First-principles data

compound; symmetry; case; functional; remark; vacancy trapping energy of interstitial bromine neglecting zero-point energy (positive when trapping is favorable) [eV]; trapping energy of interstitial bromine at the vacancy (positive if trapping is favourable, including r2SCAN zero-point energy) [eV]
ruthenium monosilicide (RuSi); #221; one Br atom captured by the Si monovacancy, bromine with 8 Ru and 6 Si in its coordination shell; r2SCAN+rVV10 on rescaled r2SCAN geometries; "not checked against measurements; the small cell strains the interstitial, raising its energy"; 6.05; 6.06
OsAl; #221; one Br atom captured by the Os monovacancy, bromine with 8 Al and 6 Os in its coordination shell; r2SCAN+rVV10 on rescaled r2SCAN geometries; "not checked against measurements; the small cell strains the interstitial, raising its energy"; 6.25; 6.28